Calculated properties

1. TmV6Sn6 (P6/mmm, hexagonal): r2SCAN meta-GGA unscreened plasma energy of free electrons 2.05 eV, least unscreened plasma energy over polarisations 1.83 eV, lowest plasmon 16.87 eV, sunlight absorbed by an opaque piece 47 %, daylight through a 10 nm film 30 %, width of hyperbolic range 0.00 eV
2. CrSnO4 (C2/m, monoclinic): HSE06 hybrid DFT sizes of the largest moments within atomic spheres (Cr) 1.77 μB
3. LaCu2GaSn (P4/nmm): r2SCAN meta-GGA density 7.60 g/cm³
4. Y4MgRh3O12 (P-1, triclinic): r2SCAN meta-GGA states at the Fermi level per eV per atom of its element (Y 4d) 0.040, states at the Fermi level per eV per atom of its element (Rh 4d) 1.35, states at the Fermi level per eV per atom of its element (O 2p) 0.22
5. Zn2Ga4Sn (C2/m, monoclinic): r2SCAN meta-GGA absorption of a small sphere in water (400 to 700 nm) 3.4 μm²/μm³, absorption of a small sphere in water (700 to 1350 nm) 1.2 μm²/μm³
6. Pd3Te2Se6 (R-3, rhombohedral): r2SCAN meta-GGA resistivity times mean free path along worst axis 27.3 ×10⁻¹⁶ Ω m²
7. Na2UMo2O10 (P212121, orthorhombic): HSE06 hybrid DFT calculated least direct gap 4.27 eV, calculated band gap with spin-orbit coupling 4.04 eV, calculated least direct gap with spin-orbit coupling 4.08 eV
8. KCaYBr6 (P-31c, trigonal): r²SCAN+rVV10 nearest neighbours (Y–Br) 2.80 Å, nearest neighbours (Ca–Br) 2.88 Å, nearest neighbours (K–Br) 3.24 Å
9. LuCu5 (F-43m): r2SCAN meta-GGA volume 13.7 Å³/atom
10. Rb2YPaSe4 (P2/m): HSE06 hybrid DFT calculated band gap 0.00 eV
11. P3TeO9 (Cc, monoclinic): r2SCAN meta-GGA elastic constant (C46) 3.7 GPa
12. SmYGeI2 (P3m1, trigonal): r²SCAN+rVV10 distance to the next valence band 0.00 eV
13. K4H3Br (P-3m1, trigonal): r²SCAN+rVV10 volume 25.5 Å³/atom
14. PuGa (Immm, orthorhombic): r2SCAN meta-GGA magnetisation 1.44 T, spin polarisation at Fermi level 70 %
15. Y4Ag3 (I4/mmm, tetragonal): r2SCAN meta-GGA interband ε2 (3 eV) 10, interband ε2 (5 eV) 4.6
16. α-SrAl2O4: r2SCAN meta-GGA electron mass (at 40° from a) 0.43 m_e, electron mass (along b) 0.44 m_e, electron mass (at 40° from the normal to the ab plane) 0.46 m_e